Calculated properties

| Crystal | Functional | Remark | Result |
|---|---|---|---|
| 2D heterostructure GeBi2Te4/HfS2 | HSE06 with r2SCAN's spin-orbit shift | - | computed band gap Eg of HfS2 2.01 eV |
| Rh(100)/BaO(100) junction | r2SCAN+rVV10 | this method failed a lab check: work of separation | W_sep 1.36 J/m2 |
| MgPd(110)/IrO2(100) junction | r2SCAN+rVV10 | - | W_sep 3.39 J/m2; shortest interatomic distance across the interface 2.07 Å; contact potential difference (CPD) -1.93 eV |
| Au(111) deposited on SrO-terminated cubic perovskite-structured SrTiO3(001) | r2SCAN+rVV10 with HSE06 band edges | - | n-type Schottky barrier height 2.03 eV |